Simulation summary

With r2SCAN-D4//ωB97X-D3(BJ), we obtain for the gas-phase dissociative electron attachment e⁻ + TaCl3(OiPr)2 → TaCl3(OiPr)⁻ + OiPr (remark: not checked against measurements) a thermochemical threshold energy at 0 K of 2.91 eV.